Calculated properties

| Compound | Case | Method | Remark | Energy of the transition state relative to the gas-phase reactant [eV] |
|---|---|---|---|---|
| dissociation of adsorbed CH₃CH(CH₃)OH into adsorbed CH₃C(CH₃)OH and H on F-precovered Ru(0001) (11.8 F atoms per nm²) | supercell area of 1.02 nm² | r2SCAN+rVV10//rev-vdW-DF2 | the same calculation in rev-vdW-DF2 missed its lab check on clean surfaces' barriers; the barrier may be too high, as the path starts above the reactants' lowest state; the barrier may be too low, as DFT didn't follow the whole path; any barrier to entering the layer is left out | -0.43 |
| H₂O* → OH* + H* on Rh(111) with 1.3 hfac ligands per nm² preadsorbed | 1.57 nm² cell, hfac: hexafluoroacetylacetonate | rev-vdW-DF2 | this method missed its lab check on clean surfaces' barriers; any barrier to entering the layer is left out | 0.23 |
| elementary step H₂O₂(ads) → OOH(ads) + H(ads) on Mo(110) at a toluene precoverage of 1.1 nm⁻² | supercell area of 1.75 nm² | r2SCAN+rVV10//rev-vdW-DF2 | the same calculation in rev-vdW-DF2 missed its lab check on clean surfaces' barriers; only an estimate, as no saddle converged; a reactant or product has no intact minimum | -0.85 |
| reaction Si3H8* → SiH3SiH2* + SiH3* on Si-terminated C54-TiSi2(111) precovered with 3.9 (Cp) per nm² | supercell area of 1.82 nm² | rev-vdW-DF2 | this method missed its lab check on clean surfaces' barriers; the layer has a lower arrangement that the search missed; the saddle has no imaginary mode on a rigid slab; the layer rearranges into a higher form than its reference, and a lower one may exist; DFT didn't follow the whole path | 1.84 |
| CH₃OH* → CH₂OH* + H* on Ir(111) already carrying 2.9 × 10¹⁴ PF₃/cm² | supercell area of 1.03 nm² | rev-vdW-DF2 | this method missed its lab check on clean surfaces' barriers; any barrier to entering the layer is left out | 0.00 |